{"compound": "amorphous InZnO_x (In/Zn = 2/1)", "system": "In atom (bonded to 6 O; 3.37 Å from the defect) at interstitial H (charge -1; as H on metal; nearest metals Zn at 1.7 Å, In at 1.8 Å, Zn at 3.0 Å, In at 3.2 Å and In at 3.3 Å)", "method": "r²SCAN", "remark": "such values missed their lab check, which had only other elements; a learned potential made the glass; usually not the lowest form at this charge", "¹¹⁵In quadrupolar coupling constant C_Q [MHz]": 199, "EFG tensor asymmetry": 0.70}
{"compound": "amorphous indium gallium zinc oxide with an atomic ratio of In:Ga:Zn = 2:1:1", "system": "In atom (bonded to 5 O; 2.15 Å from the defect) at an O vacancy (charge +2; the missing O was bonded to 2 In, 1 Ga and 1 Zn; nearest metals In at 2.1 Å, Zn at 2.4 Å, Ga at 2.4 Å, In at 2.7 Å and In at 3.5 Å)", "method": "LAK on r2SCAN geometries", "remark": "such values missed their lab check, which had only other elements; a learned potential made the glass; the structure isn't a minimum in HSE06", "¹¹⁵In quadrupolar coupling constant C_Q [MHz]": 132}
{"compound": "amorphous indium gallium zinc oxide with an atomic ratio of In:Ga:Zn = 4:2:3", "system": "In atom (neighbours O at 2.05, 2.05, 2.06 and 2.16 Å; nearest metal Zn at 3.24 Å; 3.5 Å from the defect) at an O vacancy (charge +2; the missing O was bonded to 2 In, 1 Ga and 1 Zn; nearest metals Zn at 2.0 Å, In at 2.2 Å, Ga at 2.3 Å, In at 2.6 Å and Zn at 3.1 Å)", "method": "HSE06 on r2SCAN geometries", "remark": "such values missed their lab check, which had only other elements; a learned potential made the glass; the sign means little, as η is near 1", "¹¹⁵In quadrupolar coupling constant C_Q [MHz]": -211, "EFG tensor asymmetry": 0.92}
{"compound": "underdense amorphous InGaZnO4 of density 5.53 g/cm³", "system": "In atom (bonded to 5 O; 3.45 Å from the defect) at interstitial H (charge -1; as H on metal; nearest metals In at 1.8 Å, In at 2.1 Å, Zn at 2.9 Å, In at 3.4 Å and In at 3.5 Å)", "method": "r²SCAN", "remark": "such values missed their lab check, which had only other elements; a learned potential made the glass; usually not the lowest form at this charge; the sign means little, as η is near 1", "¹¹⁵In quadrupolar coupling constant C_Q [MHz]": 231, "EFG tensor asymmetry": 0.91}
{"compound": "amorphous indium gallium zinc oxide with an atomic ratio of In:Ga:Zn = 5:1:6", "system": "In atom (bonded to 5 O at 2.08 to 2.29 Å) (the lower in coupling of 2 such), defect-free, melt-quenched sample 1", "method": "r2SCAN with semicore states", "remark": "such values missed their lab check, which had only other elements; a learned potential made the glass", "¹¹⁵In quadrupolar coupling constant C_Q [MHz]": -198}
{"compound": "amorphous InGaO_x (In/Ga = 1/1)", "system": "In atom (bonded to 6 O; 3.39 Å from the defect) at interstitial H (charge +1; as a hydroxyl; nearest metals In at 2.7 Å, In at 2.7 Å, In at 2.7 Å, Ga at 3.0 Å and In at 3.3 Å)", "method": "HSE06 on r2SCAN geometries", "remark": "such values missed their lab check, which had only other elements; a learned potential made the glass", "¹¹⁵In quadrupolar coupling constant C_Q [MHz]": 224}
{"compound": "amorphous indium gallium zinc oxide with an atomic ratio of In:Ga:Zn = 2:3:1", "system": "In atom (bonded to 5 O; 3.44 Å from the defect) at an O vacancy holding two H (charge 0; as two H on metals; the missing O was bonded to 2 In, 1 Ga and 1 Zn; nearest metals In at 1.8 Å, Ga at 2.1 Å, Zn at 2.4 Å, In at 2.4 Å and In at 3.4 Å)", "method": "r²SCAN", "remark": "such values missed their lab check, which had only other elements; a learned potential made the glass", "¹¹⁵In quadrupolar coupling constant C_Q [MHz]": -156, "EFG tensor asymmetry": 0.86}
{"compound": "amorphous indium gallium zinc oxide with an atomic ratio of In:Ga:Zn = 1:3:6", "system": "In atom (bonded to 5 O at 2.04 to 2.25 Å), defect-free, melt-quenched sample 4", "method": "LAK on r2SCAN geometries", "remark": "such values missed their lab check, which had only other elements; a learned potential made the glass", "¹¹⁵In quadrupolar coupling constant C_Q [MHz]": 239}
{"compound": "amorphous indium gallium zinc oxide with an atomic ratio of In:Ga:Zn = 10:1:1", "system": "In atom (bonded to 5 O; 3.16 Å from the defect) at an O vacancy (charge +2; the missing O was bonded to 4 In; nearest metals In at 2.1 Å, In at 2.3 Å, In at 2.7 Å, In at 2.9 Å and In at 3.2 Å)", "method": "r²SCAN", "remark": "such values missed their lab check, which had only other elements; a learned potential made the glass", "¹¹⁵In quadrupolar coupling constant C_Q [MHz]": 174, "EFG tensor asymmetry": 0.10}
{"compound": "amorphous indium gallium zinc oxide with an atomic ratio of In:Ga:Zn = 3:2:1", "system": "In atom (bonded to 6 O; 2.74 Å from the defect) at interstitial H (charge -1; as a hydroxyl; nearest metals In at 2.6 Å, In at 2.7 Å, In at 2.9 Å, In at 2.9 Å and Ga at 3.2 Å)", "method": "LAK on r2SCAN geometries", "remark": "such values missed their lab check, which had only other elements; a learned potential made the glass; it may ionize in a larger cell; metals trap two of the electrons, and in HSE06 such forms are almost never as stable as charge +1; the sign means little, as η is near 1", "¹¹⁵In quadrupolar coupling constant C_Q [MHz]": 81}
{"compound": "amorphous InGaO_x (In/Ga = 3/1)", "system": "In atom (bonded to 4 O at 2.01 to 2.18 Å), defect-free, melt-quenched sample 2", "method": "r²SCAN", "remark": "such values missed their lab check, which had only other elements; a learned potential made the glass", "¹¹⁵In quadrupolar coupling constant C_Q [MHz]": -324, "EFG tensor asymmetry": 0.30}
{"compound": "amorphous indium gallium zinc oxide with an atomic ratio of In:Ga:Zn = 2:2:1", "system": "In atom (bonded to 5 O at 2.05 to 2.25 Å), defect-free, melt-quenched sample 8", "method": "HSE06 on r2SCAN geometries", "remark": "such values missed their lab check, which had only other elements; a learned potential made the glass; the sign means little, as η is near 1", "¹¹⁵In quadrupolar coupling constant C_Q [MHz]": 228}
{"compound": "In2O3 with an amorphous structure", "system": "In atom (bonded to 6 O at 2.13 to 2.29 Å), defect-free, melt-quenched sample 3", "method": "r²SCAN", "remark": "such values missed their lab check, which had only other elements; a learned potential made the glass", "¹¹⁵In quadrupolar coupling constant C_Q [MHz]": 165, "EFG tensor asymmetry": 0.86}
{"compound": "amorphous indium gallium zinc oxide with an atomic ratio of In:Ga:Zn = 2:1:2", "system": "In atom (bonded to 6 O at 2.11 to 2.38 Å), defect-free, melt-quenched sample 2", "method": "r2SCAN with semicore states", "remark": "such values missed their lab check, which had only other elements; a learned potential made the glass", "¹¹⁵In quadrupolar coupling constant C_Q [MHz]": 162}
{"compound": "amorphous indium gallium zinc oxide with an atomic ratio of In:Ga:Zn = 3:1:2", "system": "In atom (bonded to 5 O; 2.54 Å from the defect) at an O vacancy (charge 0; the missing O was bonded to 3 In and 1 Zn; nearest metals Zn at 1.6 Å, In at 1.9 Å, In at 2.5 Å, In at 2.9 Å and In at 3.1 Å)", "method": "r²SCAN", "remark": "such values missed their lab check, which had only other elements; a learned potential made the glass; it may ionize in a larger cell", "¹¹⁵In quadrupolar coupling constant C_Q [MHz]": 213, "EFG tensor asymmetry": 0.46}
{"compound": "amorphous indium gallium zinc oxide with an atomic ratio of In:Ga:Zn = 4:1:1", "system": "In atom (bonded to 5 O at 2.04 to 2.21 Å), defect-free, melt-quenched sample 1", "method": "HSE06 on r2SCAN geometries", "remark": "such values missed their lab check, which had only other elements; a learned potential made the glass", "¹¹⁵In quadrupolar coupling constant C_Q [MHz]": 131}
{"compound": "amorphous InZnO_x (In/Zn = 5/1)", "system": "In atom (bonded to 6 O; 3.76 Å from the defect) at interstitial H (charge +1; as a hydroxyl; nearest metals In at 2.4 Å, Zn at 2.5 Å, In at 2.6 Å, Zn at 2.9 Å and In at 3.2 Å)", "method": "HSE06 on r2SCAN geometries", "remark": "such values missed their lab check, which had only other elements; a learned potential made the glass", "¹¹⁵In quadrupolar coupling constant C_Q [MHz]": -225}
{"compound": "amorphous InGaO_x (In/Ga = 2/1)", "system": "In atom (bonded to 6 O at 2.08 to 2.50 Å), defect-free, melt-quenched sample 2", "method": "HSE06 on r2SCAN geometries", "remark": "such values missed their lab check, which had only other elements; a learned potential made the glass", "¹¹⁵In quadrupolar coupling constant C_Q [MHz]": 248}
{"compound": "amorphous indium gallium zinc oxide with an atomic ratio of In:Ga:Zn = 3:1:1", "system": "In atom (bonded to 5 O; to 6 O without the defect; 3.54 Å from the defect) at an O vacancy (charge +2; the missing O was bonded to 2 In, 1 Ga and 1 Zn; nearest metals Zn at 2.1 Å, In at 2.5 Å, In at 2.5 Å, Ga at 2.7 Å and In at 3.5 Å)", "method": "LAK on r2SCAN geometries", "remark": "such values missed their lab check, which had only other elements; a learned potential made the glass; includes a lasting rearrangement of the glass", "¹¹⁵In quadrupolar coupling constant C_Q [MHz]": -169}
{"compound": "amorphous indium gallium zinc oxide with an atomic ratio of In:Ga:Zn = 1:1:2", "system": "In atom (with a share of the trapped electrons; neighbours O at 2.12, 2.16, 2.19 and 2.48 Å; nearest metal Zn at 2.58 Å; 1.81 Å from the defect) at an O vacancy (charge 0; the missing O was bonded to 3 In and 1 Zn; nearest metals In at 1.8 Å, Zn at 1.8 Å, In at 2.2 Å, In at 2.9 Å and Zn at 3.7 Å)", "method": "LAK on r2SCAN geometries", "remark": "such values missed their lab check, which had only other elements; a learned potential made the glass", "¹¹⁵In quadrupolar coupling constant C_Q [MHz]": -324, "EFG tensor asymmetry": 0.07}
{"compound": "amorphous indium gallium zinc oxide with an atomic ratio of In:Ga:Zn = 2:1:3", "system": "In atom (bonded to 6 O at 2.03 to 2.37 Å), defect-free, melt-quenched sample 2", "method": "r²SCAN", "remark": "such values missed their lab check, which had only other elements; a learned potential made the glass", "¹¹⁵In quadrupolar coupling constant C_Q [MHz]": -308, "EFG tensor asymmetry": 0.42}
{"compound": "amorphous In-Ga-Zn oxide (In:Ga:Zn = 1:3:2)", "system": "In atom (bonded to 6 O; 2.74 Å from the defect) at interstitial H (charge +1; as a hydroxyl; nearest metals Zn at 2.5 Å, In at 2.5 Å, Ga at 2.5 Å, Zn at 2.6 Å and In at 2.7 Å)", "method": "LAK on r2SCAN geometries", "remark": "such values missed their lab check, which had only other elements; a learned potential made the glass", "¹¹⁵In quadrupolar coupling constant C_Q [MHz]": -198}